First-principles data

Rb2PoBr6 [I4/m] | r2SCAN+rVV10 | principal component of the electric field gradient at the rubidium site: -1.47 ×10²¹ V/m² | EFG asymmetry parameter η at the Rb site: 0.00 | Rb quadrupolar coupling magnitude: 4.75 MHz | highest ν_NQR(Rb): 2.37 MHz | principal component of the electric field gradient at the polonium site: 3.98 ×10²¹ V/m² | EFG asymmetry parameter η at the Po site: 0.00